Simulation summary

We ran r2SCAN+U on Mn2(CO3)(SeO3) (Pmn21) and found that its ρ is 4.24 g cm⁻³ and its formation energy ΔEcp relative to the most competing phases is 48 meV per atom. We ran r2SCAN on AcCu3Tc4O12 (Im-3) and found that its ρ is 7.60 g cm⁻³, its crystal binding energy relative to isolated atoms is 5.38 eV per atom and its density of states at the Fermi energy is 0.39 per eV per atom.